Simulation summary

compound; space group; method; result
cesium potassium rhenium oxide (Cs2KReO4); No. 82; DFT (r2SCAN); atomic volume 22 Å3/atom
ordered CaHf0.5Ti0.5O3; No. 14; DFT (r2SCAN); "effective mass m_n* for electrons 2° away from the a axis 1.4 m_0; effective mass of electrons in the plane perpendicular to that direction 1.3 m_0"
AmCm3Zr4O14; No. 166; DFT (r2SCAN); "opposite-spin valence band edge below the VBM 1.01 eV; opposite-spin CBM relative to the overall CBM 0.93 eV"
NdTmS3; P21/m; DFT (r2SCAN); "stiffness matrix element C11 136 GPa; stiffness matrix element C12 51.8 GPa; stiffness matrix element C13 56.2 GPa; stiffness matrix element C22 158 GPa; stiffness matrix element C23 54.9 GPa; stiffness matrix element C33 136 GPa"
gallium chromium oxide (Ga2Cr4O9); No. 165; hybrid DFT (HSE06); largest sphere-integrated Cr moment magnitude 2.46 Bohr magnetons
Ni-Hf-Al compound Ni2HfAl; No. 194; DFT (r2SCAN); "400–700 nm absorption cross section per volume of a sphere in water in the small-particle limit 14 μm²/μm³; 700–1350 nm absorption cross section per volume of a sphere in water in the small-particle limit 7.6 μm²/μm³"
C15H16O5; No. 2; r²SCAN+rVV10; "m_e* (DOS) 7.5 m_0; effective density of states for electrons at T = 300 K 5.1e+20 cm⁻³; E_CB2 − E_CB1 0.03 eV; hole mass 19 m_0; valence band DOS mass 13 m_0; effective density of states in the valence band at 300 K 1.2e+21 cm⁻³"
Fr2RbIrF6; Fm-3m; DFT (r2SCAN); "m_e* (DOS) 5.3 m_0; effective density of states for electrons at T = 300 K 3e+20 cm⁻³; E_CB2 − E_CB1 0.00 eV; hole mass 35 m_0; valence band DOS mass 49 m_0; effective density of states in the valence band at 300 K 8.7e+21 cm⁻³"
barium ruthenium iridium phosphide (BaRuIrP2); No. 119; DFT (r2SCAN); bulk resistivity times mean free path along the axis where the product is largest 58.4 ×10⁻¹⁶ Ω m²
Li3MnO14P4V; No. 1; hybrid DFT (HSE06); calculated band gap 3.3 eV
cesium yttrium beryllium bromide (CsYBe2Br8); No. 148; r²SCAN+rVV10; atomic volume 30 Å3/atom
calcium iridium copper silicide (Ca2Ir3CuSi4); No. 115; DFT (r2SCAN); "plasma frequency 4.25 eV; Fermi velocity v_F (rms) 4.65 ×10⁵ m/s; resistivity–mean free path product (ρλ) 13.6 ×10⁻¹⁶ Ω m²; smallest principal plasma frequency 2.73 eV; ω_p,max 4.83 eV; ρ_0λ along the best axis 10.9 ×10⁻¹⁶ Ω m²"
Fe-Rh-Cu compound Fe2Rh3Cu; No. 123; DFT (r2SCAN); "plasma frequency 5.20 eV; Fermi velocity v_F (rms) 5.92 ×10⁵ m/s; resistivity–mean free path product (ρλ) 13.4 ×10⁻¹⁶ Ω m²; smallest principal plasma frequency 4.99 eV; ω_p,max 5.30 eV; ρ_0λ along the best axis 12.3 ×10⁻¹⁶ Ω m²"
calcium hafnium sulfide (CaHf4S8); No. 166; DFT (r2SCAN); "stiffness matrix element C11 144 GPa; stiffness matrix element C12 31.5 GPa; stiffness matrix element C13 20.8 GPa; stiffness matrix element C33 51.1 GPa; stiffness matrix element C44 23.4 GPa; stiffness matrix element C14 -7.8 GPa"
La-Zr-Pd compound LaZrPd2; No. 123; DFT (r2SCAN); "real part ε_1 of the complex permittivity for 633 nm light -0.91; ε″(633 nm) 14"
Cd2SiS4; I-42m; r²SCAN+rVV10 shifted to the HSE06 gap; "static index of refraction (electronic only) 2.23; ε_inf 4.95; n at 589 nm 2.32; birefringence Δn at long wavelengths 0.048; Δn(589 nm) 0.048; Abbe number V_d 18"